r2SCAN run on zircon-type hafnium orthosilicate, diffusion of oxygen-site nitrogen via oxygen vacancies, path: the lowest for long-range travel along one line, charge -1 (remark: a rival form or path lies close; not checked against measurements) finished: lowest principal value of the migration dipole tensor, P_saddle − ⟨P_ground⟩ with the ground state averaged over its orientations (positive when it dilates the lattice) = 0.8 eV, middle eigenvalue of ΔP = P_saddle − ⟨P_ground state⟩, with ⟨ ⟩ the average over orientations (positive for lattice expansion) = 5.6 eV, largest principal value of the saddle-point elastic dipole tensor relative to the orientationally averaged ground-state dipole tensor (positive for lattice expansion) = 16.0 eV
HSE06 run on sphalerite (zinc(II) sulfide), migration of the chlorine interstitial, path: the lowest for long-range travel, charge +1 (remark: a rival form or path lies close; not checked against measurements) finished: lowest principal value of the migration dipole tensor, P_saddle − ⟨P_ground⟩ with the ground state averaged over its orientations (positive when it dilates the lattice) = -1.9 eV, middle eigenvalue of ΔP = P_saddle − ⟨P_ground state⟩, with ⟨ ⟩ the average over orientations (positive for lattice expansion) = -1.3 eV, largest principal value of the saddle-point elastic dipole tensor relative to the orientationally averaged ground-state dipole tensor (positive for lattice expansion) = 2.2 eV
PBEsol run on sinoite (disilicon dinitride oxide), migration of the sulfur interstitial, path: the lowest for long-range travel along one line, charge 0 (remark: a rival form or path lies close; not checked against measurements) finished: lowest principal value of the migration dipole tensor, P_saddle − ⟨P_ground⟩ with the ground state averaged over its orientations (positive when it dilates the lattice) = 2.1 eV, middle eigenvalue of ΔP = P_saddle − ⟨P_ground state⟩, with ⟨ ⟩ the average over orientations (positive for lattice expansion) = 4.2 eV, largest principal value of the saddle-point elastic dipole tensor relative to the orientationally averaged ground-state dipole tensor (positive for lattice expansion) = 22.9 eV
PBEsol run on rutile GeO2 (space group P42/mnm), Cr migration by the interstitial mechanism, path: the lowest for long-range travel along one line, charge +3 (remark: a rival form or path lies close; the supercell may bias an open shell's anisotropy; not checked against measurements) finished: lowest principal value of the migration dipole tensor, P_saddle − ⟨P_ground⟩ with the ground state averaged over its orientations (positive when it dilates the lattice) = -8.8 eV, middle eigenvalue of ΔP = P_saddle − ⟨P_ground state⟩, with ⟨ ⟩ the average over orientations (positive for lattice expansion) = 6.0 eV, largest principal value of the saddle-point elastic dipole tensor relative to the orientationally averaged ground-state dipole tensor (positive for lattice expansion) = 14.3 eV
HSE06 run on bixbyite scandium(III) oxide, diffusion of scandium-site magnesium via scandium vacancies, path: the lowest for long-range travel, charge -4 (remark: the pair may not be bound; a rival form or path lies close; not checked against measurements) finished: lowest principal value of the migration dipole tensor, P_saddle − ⟨P_ground⟩ with the ground state averaged over its orientations (positive when it dilates the lattice) = -4.1 eV, middle eigenvalue of ΔP = P_saddle − ⟨P_ground state⟩, with ⟨ ⟩ the average over orientations (positive for lattice expansion) = 4.4 eV, largest principal value of the saddle-point elastic dipole tensor relative to the orientationally averaged ground-state dipole tensor (positive for lattice expansion) = 11.8 eV
HSE06 run on cubic gallium(III) phosphide, diffusion of phosphorus-site selenium via phosphorus vacancies, path: the lowest for long-range travel, charge -2 (remark: a rival form or path lies close; not checked against measurements) finished: lowest principal value of the migration dipole tensor, P_saddle − ⟨P_ground⟩ with the ground state averaged over its orientations (positive when it dilates the lattice) = -21.5 eV, middle eigenvalue of ΔP = P_saddle − ⟨P_ground state⟩, with ⟨ ⟩ the average over orientations (positive for lattice expansion) = 7.8 eV, largest principal value of the saddle-point elastic dipole tensor relative to the orientationally averaged ground-state dipole tensor (positive for lattice expansion) = 8.9 eV
r2SCAN run on zinc-blende AlAs (space group F-43m), In migration by the interstitial mechanism, path: the lowest for long-range travel, charge +1 (remark: a rival form or path lies close; not checked against measurements) finished: lowest principal value of the migration dipole tensor, P_saddle − ⟨P_ground⟩ with the ground state averaged over its orientations (positive when it dilates the lattice) = -4.1 eV, middle eigenvalue of ΔP = P_saddle − ⟨P_ground state⟩, with ⟨ ⟩ the average over orientations (positive for lattice expansion) = -2.6 eV, largest principal value of the saddle-point elastic dipole tensor relative to the orientationally averaged ground-state dipole tensor (positive for lattice expansion) = 5.2 eV
r2SCAN run on CaF2 (space group Fm-3m), Ge migration by the interstitial mechanism, path: the lowest for long-range travel, charge 0 (remark: not checked against measurements) finished: lowest principal value of the migration dipole tensor, P_saddle − ⟨P_ground⟩ with the ground state averaged over its orientations (positive when it dilates the lattice) = -5.7 eV, middle eigenvalue of ΔP = P_saddle − ⟨P_ground state⟩, with ⟨ ⟩ the average over orientations (positive for lattice expansion) = -3.7 eV, largest principal value of the saddle-point elastic dipole tensor relative to the orientationally averaged ground-state dipole tensor (positive for lattice expansion) = 7.2 eV
RPBE run on rock salt titanium mononitride, diffusion of titanium-site manganese via titanium vacancies, path: the lowest for long-range travel (remark: a rival form or path lies close; not checked against measurements) finished: lowest principal value of the migration dipole tensor, P_saddle − ⟨P_ground⟩ with the ground state averaged over its orientations (positive when it dilates the lattice) = 2.5 eV, middle eigenvalue of ΔP = P_saddle − ⟨P_ground state⟩, with ⟨ ⟩ the average over orientations (positive for lattice expansion) = 11.3 eV, largest principal value of the saddle-point elastic dipole tensor relative to the orientationally averaged ground-state dipole tensor (positive for lattice expansion) = 19.5 eV